At the r2SCANh level, orthorhombic Pb2Sn2S3Te (space group #38) shows a theoretical minimum vertical band gap of 1.182 eV.